Simulation summary

HISS gives carbon on the silicon site next to interstitial hydrogen in β-silicon nitride (total magnetic moment 1 μB for q = 0 and 0 μB for q = -1, metastable configuration at q = -1) (remark: one charge is never the lowest (negative U); it has rearranged away from the named sites; such values missed their lab check) a luminescence band width at 0 K for capture of an electron by the defect with charge 0 of 0.56 eV and an emission bandwidth at 0 K for hole capture by a center of charge -1 of 0.92 eV.